Simulation summary

Si-O cleavage by aqueous HF/HCl in a Si(OSiH3)F2-OSiH3 cluster representing SiO2, microsolvated by 3 additional H2O, c(preassociated etchant) = 1 mol/L, associative path by PBE0-D3(BJ)/SMD//B3LYP-D4 (remark: this method missed its lab check) => G(reactant complex) − G(separated reactants) at 25 °C 26.6 kJ mol⁻¹, ΔG at 25 °C from the separated reactants to the first transition state (Si–F bond formation with hydrogen transfer) 54.7 kJ mol⁻¹, relative Gibbs energy of intermediate 1 (adduct, 25 °C, separated reactants = 0) 46.1 kJ mol⁻¹, Gibbs free energy of the second transition state (H transfer) relative to the separated reactants at 25 °C 46.8 kJ mol⁻¹, Gibbs free energy of the second intermediate (adduct) relative to the separated reactants at 25 °C 45.0 kJ mol⁻¹, Gibbs energy ΔG of the Si–O bond-breaking transition state TS3 at 25 °C referenced to infinitely separated reactants 53.4 kJ mol⁻¹
aqueous cleavage of the Sn-O bond of Sn(OH)3-OIn(OH)2(H2O) (a cluster model of an oxide of In, Ga, Zn or Sn, such as IGZO or ITO) by HF, with 3 extra explicit water molecules and 1 M etchant, route where the new group first attaches to the metal by PBE0-D3(BJ)/SMD//B3LYP-D4 (remark: this method missed its lab check; includes the metal's uptake of water; the metal may hold too few waters; forms with a further bridge, which can be much lower, were left out) => G(reactant complex) − G(separated reactants) at 25 °C -74.2 kJ mol⁻¹, ΔG_TS1 relative to the sum of the isolated reactants (Sn–F bond making, T = 25 °C) -53.7 kJ mol⁻¹, G(intermediate) − G(separated reactants) at 25 °C (bond intact, new non-aqua ligand on the metal) -109.0 kJ mol⁻¹, G_rel(TS2) at 25 °C (Sn–O bond rupture, isolated reactants = 0) -60.2 kJ mol⁻¹, Gibbs free energy of the product complex relative to the separated reactants at 25 °C -67.8 kJ mol⁻¹
Ge–H bond-breaking reaction between HF and the Ge(GeH3)F2–H cluster model of Ge in water, explicit solvation by 3 further H2O, 1 mol dm⁻³ etchant, by an associative mechanism by ωB97M-V/SMD//B3LYP-D4 (remark: this method missed its lab check) => G(reactant complex) − G(separated reactants) at 25 °C 27.6 kJ mol⁻¹, ΔG at 25 °C from the separated reactants to the first transition state (Ge–F bond formation with hydrogen transfer) 28.3 kJ mol⁻¹, ΔG(separated reactants → intermediate adduct) at 25 °C 27.3 kJ mol⁻¹, ΔG(TS2, Ge–H cleavage + H transfer) vs. separated reactants at 25 °C 116.8 kJ mol⁻¹, Gibbs free energy of the product complex relative to the separated reactants at 25 °C -7.8 kJ mol⁻¹
aqueous cleavage of the Si-F bond of Si(OSiH3)(OH)2-F (a cluster model of fluorinated SiO2) by OH⁻, explicit solvation by 3 further H2O, 1 mol dm⁻³ etchant, by an associative mechanism by PBE0-D3(BJ)/SMD//B3LYP-D4 (remark: this method missed its lab check) => G(reactant complex) − G(separated reactants) at 25 °C -27.1 kJ mol⁻¹, ΔG_TS1 vs. isolated reactants (Si–O bond making plus 2 H transfers, T = 25 °C) 26.6 kJ mol⁻¹, ΔG(separated reactants → intermediate adduct) at 25 °C -19.5 kJ mol⁻¹, G_rel(TS2) at 25 °C (Si–F bond rupture, isolated reactants = 0) -9.2 kJ mol⁻¹, Gibbs free energy of the product complex relative to the separated reactants at 25 °C -44.3 kJ mol⁻¹